Computed values

Crystal; System; Functional; Remark; Areal density of O(film)–Ti(electrode) contacts [per nm²]; Shortest contact distance between film O and electrode Ti atoms [Å]; ⟨d⟩ of O(film)–Ti(electrode) contacts [Å]; Areal density of Nb(film)–Ti(electrode) contacts [per nm²]; Shortest contact distance between film Nb and electrode Ti atoms [Å]; ⟨d⟩ of Nb(film)–Ti(electrode) contacts [Å]
ferroelectric o-phase (Pca21) Hf0.5Zr0.5O2 (001) layer between two grounded Ti-terminated TiN (111) contacts; 8 cation planes thick, ordered alloy, rock-salt TiN strained to fit the film, abrupt single-domain model, polarization counted from cubic fluorite, with Nb in place of all the outermost cations and 1/2 O added for each outermost cation at its top interface, polarized toward the top interface, at the interface that the polarization points toward; r²SCAN+rVV10; "not checked against measurements; the film reconstructed here"; 30.3; 1.97; 2.13; 25.2; 2.58; 3.18